DFT results

| Compound | Space group | Case | Theory | Remark | Dissociative chemisorption energy of CO with fragments on neighbouring sites at the RPBE level [eV] |
|---|---|---|---|---|---|
| Li2CuGa2 | R-3m | (01-15) surface | RPBE | on (01−15), C next to Cu, Ga and Li, O to Li | -0.61 |